First-principles data

Fe3MnTe4 [P-42m, tetragonal] / PBEsol / cell volume per atom 22.7 Å³/atom
Sn2Si5 [R3m, rhombohedral] / GFN1-xTB (tight binding) / cell volume per atom 24.8 Å³/atom
Al6Te7Se [Pm, monoclinic], at 0.5 GPa / rev-vdW-DF2 / cell volume per atom 26.1 Å³/atom
PbGe2Si5 [Pmm2, orthorhombic] / r2SCAN / cell volume per atom 22.8 Å³/atom